Calculated properties

According to PBEsol ΔSCF on r²SCAN+rVV10 geometries, a Cl atom (bonded to Ta, and to Si of the surface; Cl-Ta 2.85 Å, Cl-surface Si 2.08 Å) of intact adsorbed TaCl5 on adsorbate-free β-Si$_3$N$_4$(0001) (coverage 0.67 per nm²) (remark: its lab check passed, but had no case like this; the surface is metastable, as it has a lower form; partly dissociated, with a bond stretched by over 18%) has an E$_B$(Cl 2p3/2) (adsorbate-free surface E$_{vac}$ = 0, calibrated to one experimental line) of 205.83 eV.